Simulation summary

At the HISS level, vacant O site near the boundary between non-crystalline Al2O3 and non-crystalline In3GaZn2O8 (0.4 Å from interface 2 in a-Al2O3, coordinated by 2 Al and 2 Zn) (remark: one site in one model; a metastable level in HSE06; the same calculation in HSE06 missed its lab check) shows a (+1/0) charge transition level above the a-In3GaZn2O8 VBM of 2.77 eV.
According to HISS, H interstitial near the amorphous HfO2/amorphous In3GaZn2O8 interface (depth of 0.8 Å in amorphous In3GaZn2O8 from interface 2, 1 O neighbor(s) in charge state +1, 1 In neighbor(s) in charge state -1) (remark: one site in one model; one charge is only metastable; the same calculation in HSE06 missed its lab check) has a (+1/-1) charge transition level above the a-In3GaZn2O8 VBM of 4.11 eV.